Within DD-r2SCAN, Zn on Si's site in α-quartz SiO2 in P3221 (net spin 1 μB at charge +1 and 0 μB at charge 0, in a metastable form at charge +1) (remark: it has rearranged away from the named sites; the same atoms are lower as another defect; one vibration describes it poorly; from an extrapolated curve; such barriers missed their lab check, and real ones can be far lower) is found to have a classical hole trapping barrier from configuration-coordinate potential energy curves, defect charge 0 before capture of 0.41 eV.

A Be atom occupying a Hf lattice site in baddeleyite-type HfO2 (μ_tot(q = -1) = 1 μB, μ_tot(q = -2) = 0 μB) was studied in DFT-HSE06 (remark: it has rearranged away from the named sites; one charge is never the lowest (negative U); such barriers missed their lab check, and real ones can be far lower), where its classical thermal barrier for electron capture from the 1D configuration-coordinate model, starting charge state -1 equals 1.41 eV.